First-principles data

V2Mo2Al3 [R-3m], (0001) face, 12.3 Å film
functional: SCAN+rVV10
E_vac − E_F: 4.4 eV

ZnInNO [Pca21]
functional: mBEEF
remark: doubtful: it includes the strain energy of another functional's geometry
enthalpy of formation: -0.8 eV per atom

ordered Ta1.5Nb0.5WRu [Pmm2], neutral point defect Nb_{W}, 32-atom cell, from the pure elements
functional: AM05
remark: doubtful: it includes the strain energy of another functional's geometry
formation energy: 0.0 eV

ordered In0.375Ga0.625Se0.5S0.5 [Pm], freestanding sheet, 1 layer
functional: r²SCAN
theoretical energy gap: 2.2 eV

Lu2S2Te [Immm], (010) face, 13.1 Å film
functional: HISS
theoretical energy gap: 3.1 eV

RuWO5 [Amm2], neutral Ru vacancy, 28-atom cell
functional: r²SCAN
average outward displacement of the defect's nearest neighbors: 0.128 angstrom
maximum host-atom displacement Δr_max: 0.178 angstrom

IrPTe [P213], (001) face, 15.1 Å film
functional: HISS
remark: doubtful: it includes the strain energy of another functional's geometry
surface energy per unit area: 1.4 J/m^2

BeZn4S5 [R3m], (11-20) surface, 3.7 Å film
functional: HSE06
surface energy per unit area: 0.3 J/m^2

MgV4AlC2 [P-6m2], neutral Al-on-V antisite (site 1 of 2), 32-atom cell, from the pure elements
functional: SevenNet-0 (machine-learned potential)
formation energy: 1.3 eV

SrRh2Sn2 [P4/nmm], neutral point defect Rh_{Sn} (4-fold site), 30-atom cell, from the pure elements
functional: AM05
remark: doubtful: it includes the strain energy of another functional's geometry
formation energy: 1.7 eV

ordered MoS1.25Se0.5Te0.25 [P3m1], point defect Cl_{S} (site 3 of 5), 1 in 15
functional: r²SCAN+D3(BJ)
remark: doubtful: the moment doesn't fit the electron count, so bands are partly filled on this k-mesh
total spin moment per cell: 0.680 μB
max. atomic spin moment m_s: 0.171 μB

MnAlSi [I4mm], (110) face, 8.5 Å film
functional: vdW-DF-C09
theoretical energy gap: 0.0 eV

BaMgPt2Zn [I-4m2]
functional: r²SCAN+SOC
electronic DOS in a window of about ±0.4 eV centered on the Fermi energy: 0.348 states/eV per atom

IrNi [R-3m], Cu substituting for Ni, 1 in 16
functional: LDA
remark: doubtful: it includes the strain energy of another functional's geometry
substitution energy E_sub: 0.2 eV

ordered BaSe0.5Te0.5 [Pmmn], (010) face, 16.9 Å film
functional: SCAN
remark: doubtful: it includes the strain energy of another functional's geometry
surface energy per unit area: 0.3 J/m^2

Mn2B [I4/mcm]
functional: optB86b-vdW
remark: doubtful: it includes the strain energy of another functional's geometry
enthalpy of formation: -0.4 eV per atom
experiment: formation enthalpy -91.6 kJ/mol (tetragonal, 298 K)

Sn3TeSe8 [R-3m], freestanding sheet, 1 layer
functional: rVV10
energy of cleavage: 0.4 J/m^2

MgCdSSe [Pmn21], (100) surface, 10.4 Å film
functional: HSEsol
theoretical energy gap: 3.0 eV

Zr2Ir3Ni3 [Pmmm], point defect Cu_{Ni} (next to 6 Ir, 2 Ni and 4 Zr), 1 in 12
functional: HSE06
electronic DOS in a window of about ±0.4 eV centered on the Fermi energy: 0.524 states/eV per atom

Hf2S3 [R-3], neutral point defect H_{i}, 30-atom cell, S-rich
functional: r²SCAN
formation energy: 0.5 eV

Ga6P3AsSb2 [P3m1], point defect Ge_{Sb} (site 2 of 2), 1 in 6
functional: LDA
remark: doubtful
total spin moment per cell: 0.000 μB
max. atomic spin moment m_s: 0.000 μB

CdHgTe2 [P21/c], sheet, 1 layer
functional: r²SCAN+D3(BJ)
VBM depth below vacuum: 5.6 eV

Mg7AgSi4 [Cm], far pair
functional: LDA
electronic DOS in a window of about ±0.4 eV centered on the Fermi energy: 0.266 states/eV per atom

Pt3Cu2 [R-3m], (10-11) face, 9.4 Å film
functional: HSE06
E_vac − E_F: 5.1 eV

YCuAs2 [C2/m], point defect Al_{As} (4-fold site), 1 in 16
functional: PBEsol
remark: doubtful: the cells may differ in a second way, such as a distortion that only some of them made, so their differences needn't come from the stated change
electronic DOS in a window of about ±0.4 eV centered on the Fermi energy: 0.283 states/eV per atom

SrPb2Zr3F18 [Immm]
functional: SevenNet-0+D3(BJ) (machine-learned potential)
Γ-point frequency of the computational cell's topmost phonon branch: 606.5 cm⁻¹
alloy formation enthalpy from the Fm-3m parent compounds SrZrF6 and PbZrF6: 0.530 meV atom⁻¹

Ba3FeSb2O6 [P-3m1], (10-10) face, 10.0 Å film
functional: r²SCAN
remark: not the ground state
surface energy per unit area: 0.4 J/m^2

Cu3PSe4 [P-43m], neutral point defect Se_{P}, 32-atom cell
functional: r²SCAN
electronic DOS in a window of about ±0.4 eV centered on the Fermi energy: 0.386 states/eV per atom

PbSn3Te2Se2 [Cmmm]
functional: HSE06
theoretical energy gap: 0.2 eV

Ag2Cu3In [P3m1], neutral point defect V_{Cu} (site 1 of 6), 48-atom cell, from the pure elements
functional: r²SCAN+D3(BJ)
remark: doubtful
formation energy: 0.5 eV

V4GeSe8 [F-43m]
functional: PBEsol
electronic DOS in a window of about ±0.4 eV centered on the Fermi energy: 0.528 states/eV per atom
spin polarization near E_F: -11.42 %
max. atomic spin moment m_s: 0.971 μB

ordered In0.2Ga0.2Al0.6N [Cm], point defect Zn_{Al} (site 2 of 3), 1 in 9
functional: vdW-DF2
remark: doubtful: it includes the strain energy of another functional's geometry
substitution energy E_sub: 4.4 eV